PBEsol ΔSCF on r2SCAN geometries predicts that Cu on Zn's site next to a vacancy of O in wurtzite ZnO [P63mc] (charge +1, atom: Zn with 3 O at 1.89 to 1.90 Å, 2.4 Å from the defect) (remark: such values missed their lab check, which had only other elements) has a core-level Zn 2p binding-energy shift (relative to the perfect crystal) of 1.18 eV.
r2SCAN ΔSCF predicts that a Zn atom (neighbours O at 1.91, 1.91, 1.97 and 2.39 Å; nearest metal Ga at 2.84 Å; 2.69 Å from the defect) at an O vacancy (charge +2; the missing O was bonded to 1 In, 1 Ga and 1 Zn; nearest metals In at 2.2 Å, Ga at 2.4 Å, Zn at 2.7 Å, Zn at 2.8 Å and In at 3.2 Å) in InGaZnO4 with an amorphous structure (remark: not checked against measurements; a learned potential made the glass; without the cell's charged background, about 0.2 eV higher per unit of positive charge) has a core-level Zn 2p binding-energy shift (relative to its element's mean in the defect-free film) of 0.73 eV.